Computed values

formula  case  method  remark  reaction energy with each species adsorbed separately [eV]
reaction Ru(cyclo[C(CH2CH2)CHCHCHCH])(dmpd)* → Ru(dmpd)* + cyclo[C(CH2CH2)CHCHCHCH]* on Ru(10-11)  dmpd: 2,4-dimethylpentadienyl  optB88-vdW//rev-vdW-DF2  this method puts whole depositions too far uphill  -0.22